Calculated properties

Q: What does optB88-vdW//rev-vdW-DF2 give for BH₃* → BH₂* + H* on Ru(0001) already carrying 5.9 × 10¹⁴ Cl adatoms/cm² (supercell area of 1.02 nm²) (remark: not checked against measurements)?
A: The reaction energy with each species adsorbed separately is -0.22 eV.